Computed values

- Sc5HfN4, (100) film, about 13 Å thick (on the ordered crystal's own axes), with Al for the outermost Sc: DFT-PBEsol average nearest-neighbour interatomic distance 2.112 Å, geometric thickness (center to center of the outermost atoms) 11.09 Å, first-neighbor distance from a substitutional site to the film's host atoms 1.998 Å